Simulation summary

Al2 Th1 (P6/mmm, no. 191); DFT (PBEsol); density of states within about 0.2 eV of the Fermi level: 0.253 states/eV per atom; mean Fermi velocity: 4.337 10⁵ m/s
Cu2 Pt1(11-20) surface (P-3m1, no. 164), 6.7 Å film; DFT-LDA; density of states within about 0.2 eV of the Fermi level: 0.643 states/eV per atom
Fe4 Ni1(001) surface (I4/mmm, no. 139), 14.2 Å film; revPBE; density of states within about 0.2 eV of the Fermi level: 0.964 states/eV per atom; spin polarisation near the Fermi level: -69.22 %; largest spin moment on one atom: 3.038 μB
Cu2 Ge2 Sr1 (I4/mmm, no. 139); PBE+D3(BJ); density of states within about 0.2 eV of the Fermi level: 0.313 states/eV per atom